Pca2_1 Hf$_{0.5}$Zr$_{0.5}$O$_{2}$:Y with 6.25% Y on the cation sublattice and 1.56% compensating plus 3.12% uncompensated V_O on the O sublattice, stress-free, one quasi-random Hf15Zr15Y2O61 cell, uniform polarization reversal with the polar and spacer layers swapping roles by HSE06 on r2SCAN+rVV10 geometries (remark: an electronic state is unsure) => calculated bandgap (at the transition state) 1.83 eV
amorphous Si$_{3}$N$_{4}$ surface with 4.3 NH$_{2}$ nm⁻² and 4.3 NH nm⁻², MoO2Cl2 adsorbed on a full inhibitor layer of trichloro(propyl)silane (bound by Si(nPr)Cl3 + H* → SiC3H7Cl2* + HCl; 2.6 per nm²), 1.16 nm² cell by HSE06-D3(BJ)//r2SCAN+rVV10 (remark: not checked against measurements; one patch of a glass that a learned potential made; the slab has a lower form) => molecular adsorption energy, E(surface + molecule) − E(surface) − E(molecule) -0.66 eV
SnO2 (P42/mnm) with Sb on 6.25% of the Sn sites (1.7×10²¹ cm⁻³), periodic array of neutral dopants, at the undoped r2SCAN lattice, no spin-orbit coupling by HSE06 on r2SCAN geometries (remark: this method missed its lab check) => calculated Δ(E$_{C}$ − E$_{V}$) of the pristine host with the same density n of jellium-compensated electrons -0.156 eV, increase in the absorption threshold energy on adding the same number of electrons to the undoped host in jellium 1.752 eV, electron optical effective mass (undoped host, same electron concentration, jellium background) 0.418 m0, unscreened free-carrier plasma energy of the undoped crystal with as many electrons and a uniform neutralising background 2.38 eV
otherwise H-passivated Si(110) surface, reaction Cl* + H* → HCl(g) (recombinative desorption) at two bonded surface atoms (Si-Cl and Si-H), 1.25 nm² cell by transition-state theory on HSE06-D3(BJ)//r2SCAN+rVV10 with a ωB97M-V cluster correction (remark: r2SCAN+rVV10 missed its lab check on barriers; the products lie above the transition state) => log10(k/s⁻¹) at 400 °C -7.3, log10(k/s⁻¹) at 600 °C -2.5, log10(k/s⁻¹) at 800 °C 0.6, log10(k/s⁻¹) at 1000 °C 2.7
amorphous InGaZnO4, O atom (bonded to 1 In, 1 Ga and 2 Zn; 2.64 Å from the defect) at an O vacancy (charge +2; the missing O was bonded to 1 In and 2 Ga; nearest metals In at 2.1 Å, Ga at 2.6 Å, Ga at 2.7 Å, Ga at 2.8 Å and Zn at 3.0 Å) by r2SCAN meta-GGA (remark: such values missed their lab check; a learned potential made the glass; includes a lasting rearrangement of the glass) => ¹⁷O quadrupolar coupling constant C_Q 2.27 MHz, quadrupole asymmetry parameter η 0.54
Al$_{5}$W [P6$_{3}$22], paired Al and W vacancies by RPBE (remark: the same calculation in r2SCAN missed its lab check on diffusion in compounds; uses lower magnetic states in which it wasn't relaxed) => effective formation energy at 300 °C and exact stoichiometry 2.78 eV
gas-phase reaction MoOCl4 + Si(NH2)(OSiH3)3 → MoO(NHSi(OSiH3)3)Cl3 + HCl, second reactant: a molecular model of an amino group on oxide; surface modeled: silicon oxynitride by transition-state theory with Eckart tunneling on PW6B95-D3(BJ)//ωB97X-D3(BJ) (remark: not checked against measurements) => log10 of the high-pressure-limit rate constant (cm³ molecule⁻¹ s⁻¹) at 100 °C -19.4, log10 of the high-pressure-limit rate constant (cm³ molecule⁻¹ s⁻¹) at 200 °C -18.9, log10 of the high-pressure-limit rate constant (cm³ molecule⁻¹ s⁻¹) at 300 °C -18.6, log10 of the high-pressure-limit rate constant (cm³ molecule⁻¹ s⁻¹) at 400 °C -18.3
aluminium nitride, interstitial Al, charge +1, atom: N with 5 Al at 1.91 to 2.13 Å, 1.9 Å from the defect by HSE06 ΔSCF on r2SCAN geometries (remark: such values missed their lab check) => E$_{B}$(N 1s) − E$_{B}$(N 1s, perfect crystal) 1.32 eV
(101) surface of α-cristobalite SiO$_{2}$ with 4.9 single silanols per nm², after replacing 3.7 OH per nm² with Cl, 1.63 nm² cell by r2SCAN+rVV10 => mean net atomic charge (Bader) before modification, surface Si that gains 1 added Cl neighbors 3.35 e, mean Bader charge of surface Si bonded to 1 added Cl, after modification 3.30 e, mean interatomic distance, prior to modification, along the Si–O back bonds that stay intact, for surface Si binding 1 added Cl 1.618 angstrom, average length of the unbroken Si–O back bonds after surface modification, for surface Si atoms with 1 added Cl attached 1.611 angstrom
H$_{2}$ on EtCp-precovered Ir(111) (1.2 EtCp/nm²), 1.61 nm² cell by rev-vdW-DF2 => Bader charge on the adsorbate (net) -0.01 e, ΔΦ$_{ads}$ 0.00 eV, ω$_{max}$ of the adsorbate (harmonic) 4219 cm-1
gas-phase reaction ScCp2(OH) → ScCp2 + OH by r2SCAN-D4//PBE0-D3(BJ) (remark: not checked against measurements) => BDE_298 482.7 kJ mol⁻¹
non-crystalline In–Ga–Zn oxide with [In]:[Ga]:[Zn] = 1:3:2, O atom (bonded to 2 Ga and 1 Zn; 3.70 Å from the defect) at interstitial H (charge -1; as a hydroxyl; nearest metals Zn at 2.5 Å, In at 2.7 Å, Ga at 2.8 Å, In at 2.8 Å and In at 3.0 Å) by r2SCAN meta-GGA (remark: such values missed their lab check; a learned potential made the glass; metals trap two of the electrons, and in HSE06 such forms are almost never as stable as charge +1; includes a lasting rearrangement of the glass) => ¹⁷O quadrupolar coupling constant C_Q 5.32 MHz, quadrupole asymmetry parameter η 0.26
B19 MgCd, r2SCAN structure, axes b < a < c by r2SCAN + SOC => ballistic conductance per unit area across the (001) plane 0.516 ×10¹⁵ S/m², ballistic conductance per unit area across the (100) plane 0.544 ×10¹⁵ S/m², ballistic conductance per unit area across the (010) plane 0.621 ×10¹⁵ S/m², ballistic conductance per unit area across the (110) plane 0.618 ×10¹⁵ S/m², ballistic conductance per unit area across the (101) plane 0.531 ×10¹⁵ S/m², ballistic conductance per unit area across the (011) plane 0.587 ×10¹⁵ S/m²
Mo(110) with half a monolayer of O adsorbed at three-fold hollows in a (2×1) pattern, C atom (in CO; bonded to O, and to 3 Mo of the surface) of reacted tricarbonyl(2,3-dimethylbutadiene)ruthenium (split into C8H10O2Ru (on Mo and O) and CO (on Mo)), coverage 0.89 per nm² by r2SCAN ΔSCF on r2SCAN+rVV10 geometries (remark: its lab check passed, but had no case like this; other products may be lower) => C 1s core-electron binding energy (CEBE) from E$_{F}$ on a scale anchored to one measured line 285.30 eV
gas-phase dissociative electron attachment e⁻ + IrCp(CO)(NCMe) → IrCp(NCMe)⁻ + CO, NCMe: acetonitrile by r2SCAN-D4//ωB97X-D3(BJ) (remark: not checked against measurements) => E$_{th}$ (thermochemical, 0 K) 1.90 eV
OH-terminated amorphous Al$_{2}$O$_{3}$ (7.2 OH nm⁻²), reaction [C2H5O]* + Hf(NMe2)4 → NMe2* + [C2H5O]Hf(NMe2)3 (Hf(NMe2)4 = tetrakis(dimethylamido)hafnium) at a full inhibitor layer of ethanol (bound by EtOH + OH* → C2H5O* + H2O; 5.4 per nm²), less one molecule per cell,, 1.11 nm² cell by ωB97M-V//r2SCAN+rVV10 (remark: not checked against measurements; from a constrained structure, not a true saddle; one patch of a glass that a learned potential made; the slab has a lower form) => apparent barrier (transition state vs. separated reactants) 0.07 eV, activation barrier relative to the adsorbed state 1.06 eV
3C-carborundum [F$\bar{4}$3m], Bi at the Si position by DD-RSH-CAM => shortest Bi–C bond length, q = +1 2.12 angstrom, Δr(Bi) from the lattice site, q = +1 0.00 angstrom
one Bi atom on free-standing graphene with a 21.8° tilt boundary of pentagons and heptagons by RPBE on r2SCAN+rVV10 geometries (remark: not checked against measurements; assumes that the spin changes freely) => permeation barrier across the sheet, referenced to the landing site 9.66 eV
gaseous PbI3 by ωB97M-V//PBE0-D3(BJ) => ground-state spin multiplicity 2
initially bare RuAl(110), after adsorbing 1.0 O per nm², removal of one surface atom as AlO(g), 1.00 nm² cell by RPBE//r2SCAN+rVV10 (remark: not checked against measurements; an upper bound; r2SCAN+rVV10's magnetism here may be an artefact) => ΔE$_{rem}$ (minimum over sites found, any ligands supplied by the surface) 6.32 eV
fluorinated rutile SnO2(110), with 9.3 F per nm², reaction Sn(HCOO)2* + 2 F* → Sn vacancy + SnF2(HCOO)2(g) at a top Sn atom (originally bonded to 5 O and 1 F), 1.29 nm² cell by ωB97M-V//r2SCAN+rVV10 (remark: not checked against measurements; a state may be metastable; sensitive to the slab's thickness) => energy cost of releasing the etch product from the surface into the gas phase 4.69 eV
the reaction SiCl3CH3* → CH3* + SiCl3* on Si-terminated hexagonal MoSi2(10-11) by optB88-vdW//rev-vdW-DF2 (remark: not checked against measurements) => Δ$_{r}$E for separately adsorbed species -0.19 eV
freestanding (101)-oriented Hf$_{0.5}$Zr$_{0.5}$O$_{2}$ thin film 8 cation layers thick, cut from the ferroelectric orthorhombic Pca2_1 phase, polar axis c, Hf and Zr in alternate planes, at +3% biaxial strain, bare by r2SCAN+rVV10 (remark: not checked against measurements; it may have no barrier to the lower form; only metastable) => ratio of mid-film to bulk polar displacement along the bulk polar direction 51 %, magnitude of the in-plane relative cation–anion displacement in the middle of the slab 0.121 angstrom, u$_{cation}$ − u$_{anion}$ at the slab center, projected on the normal pointing to the positive face 0.052 angstrom
hexafluorobutadiene adsorbed on fluorinated monoclinic HfO2(-111), with 18.3 F per nm², coverage 0.76 per nm², intact by r2SCAN+rVV10 (remark: the surface is metastable, as it has a lower form) => Bader charge on the adsorbate (net, positive for electron loss) 0.02 e, adsorption-induced vacuum level shift -0.33 eV
reaction cyclo[CH$_{2}$CH$_{2}$CH$_{2}$CHCH]* → cyclo[CH$_{2}$CH$_{2}$CHCHCH]* + H* on Si-terminated Mo$_{3}$Si(110) by RPBE//rev-vdW-DF2 (remark: the reactant is unbound in this method, so this means little) => activation energy from the adsorbed reactant 0.88 eV
amorphous gallium-zinc oxide (1:1 Ga:Zn), O atom (bonded to 3 Ga; 3.08 Å from the defect) at an O vacancy holding two H (charge 0; as two H on metals; the missing O was bonded to 2 Ga and 1 Zn; nearest metals Ga at 1.8 Å, Zn at 1.9 Å, Ga at 2.2 Å, Zn at 3.2 Å and Ga at 3.2 Å) by HSE06 on r2SCAN geometries (remark: such values missed their lab check; a learned potential made the glass) => ¹⁷O quadrupolar coupling constant C_Q 5.94 MHz
gas-phase reaction BiH2(OtBu) → BiH2(OH) + Me2C=CH2 by ωB97M(2)//PBE0-D3(BJ) (remark: not checked against measurements) => ΔH‡_298K for a single step 235.8 kJ mol⁻¹
monoclinic arsenic(III) selenide, N at the Se position, on the 4e site with 2 As neighbours at a mean 2.41 Å by HSE06 hybrid DFT (remark: not checked against measurements) => trap level E$_{t}$ − E$_{v}$ (1+/1-) 0.60 eV, trap depth E$_{c}$ − E$_{t}$ (1+/1-) 1.46 eV
initially bare TiN(100), then modified (N replaced by O: 5.6 per nm²), recoil ejection of O from the surface, kick along the outward normal to the O atom, which has 5 O-Ti bonds to the surface and lies 0.16 Å below the highest atom, 0.71 nm² cell at 0 K by r2SCAN molecular dynamics (remark: not checked against measurements) => recoil energy threshold 9.09 eV, recoil threshold in units of the frozen-atom removal energy 1.11
gaseous TaCl4(NSi2H6), name: tetrachloro(disilylamido)tantalum by binary-encounter-Bethe (BEB) theory on Hartree-Fock orbitals with an ωB97M-V threshold (remark: not checked against measurements; Hartree-Fock's electronic state may differ from DFT's) => Maxwellian-averaged ionization rate coefficient at an electron temperature of 2 eV 3.8e-16 m³/s, Maxwellian-averaged ionization rate coefficient at an electron temperature of 3 eV 3.9e-15 m³/s, Maxwellian-averaged ionization rate coefficient at an electron temperature of 5 eV 2.9e-14 m³/s, Maxwellian-averaged ionization rate coefficient at an electron temperature of 10 eV 1.7e-13 m³/s
net deposition reaction RuF5 (g) + 5⁄6 (CH3)2NNH2 (g) -> Ru (s) + 5⁄3 HCN (g) + 5 HF (g) by RPBE//rev-vdW-DF2 (remark: this method missed its lab check, putting depositions too far uphill) => ΔE$_{el}$ for the reaction -2.08 eV, Gibbs free energy change at 200 °C for gaseous reactants and products each at 1 bar -5.59 eV, Gibbs free energy change at 300 °C for gaseous reactants and products each at 1 bar -6.25 eV, Gibbs free energy change at 400 °C for gaseous reactants and products each at 1 bar -6.92 eV
oxygen vacancy (V_O) in amorphous indium gallium zinc oxide with In:Ga:Zn = 2:1:3, 162-atom sample no. 1 by HISS (remark: a learned potential made the glass; not checked against measurements) => E$_{C}$ − ε(+2/0) with each charge state at its lowest-energy site -0.45 eV